DFT results

Mg₃Ir₂RhGa₃ [P-62m, hexagonal] | SG4 | formation energy from the elements: -0.46 eV/atom
NbW2 [C2/m] | PET-OMat-S (machine-learned potential) | formation energy from the elements: -0.04 eV/atom
ordered Mg₀.₈Zn₀.₂Te [I-4m2, tetragonal] | PET-OMat-S (machine-learned potential) | formation energy from the elements: -0.79 eV/atom
ordered Sc₀.₅Ga₀.₂₅Al₀.₂₅N [C2/m, monoclinic] | DFT-r2SCAN | formation energy from the elements: -1.47 eV/atom
ordered YMo₀.₅W₀.₅O₄ [C2, monoclinic] | DFT-HSE06 | formation energy from the elements: -2.78 eV/atom
ordered Sn₀.₂₅Ge₀.₃₇₅Si₀.₃₇₅ [R3m, rhombohedral] | revTPSS (remark: doubtful: it includes the strain energy of another functional's geometry) | formation energy from the elements: 0.11 eV/atom
HgAlTlSnBr4 [Cm] | WC (remark: doubtful: it includes the strain energy of another functional's geometry) | formation energy from the elements: -0.62 eV/atom
Ag₂CdHfSe₂Te₂ [Fmm2, orthorhombic] | DFT-PBEsol | formation energy from the elements: -0.39 eV/atom
ScAlRu₂ [Fm-3m, cubic] | DFT-PBEsol | formation energy from the elements: -0.53 eV/atom
Ba₂Sr₄ZrO₈ [I4/mmm, tetragonal] | DFT-r2SCAN | formation energy from the elements: -3.07 eV/atom
RbCN [Pmmn, orthorhombic] | MACE-MPA-0 (machine-learned potential) | formation energy from the elements: -0.29 eV/atom; vs experimental value: RbCN (Fm-3m): formation enthalpy -117 kJ/mol, or -0.404 eV/atom (298.15 K)
IrRh₂Ga₃ [P4/mmm, tetragonal] | DFT-r2SCAN | formation energy from the elements: -0.63 eV/atom